[r²SCAN] SrPt2Ge2 (space group P21/c): formation enthalpy = -0.86 eV atom⁻¹
[r2SCAN+rVV10] orthorhombic K2PtS2 (space group Immm, #71): formation enthalpy = -1.12 eV atom⁻¹